Pd5Ni (P4/mmm), (110) surface, 5.8 Å film | BEEF-vdW | vacuum work function: 5.22 eV
Ta5W4Zn (P4/mmm) | r²SCAN | ΔHf: -0.07 eV per atom